Simulation summary

HSE06 gives C_{i} in sapphire (aluminum(III) oxide) (+3 charge state, S = 1/2, symmetry close to C1) (remark: a lower, rearranged state exists) a net spin on all the Al atoms of 0.03 electrons, a net spin on all the C atoms of 0.65 electrons and a net spin on all the O atoms of 0.33 electrons.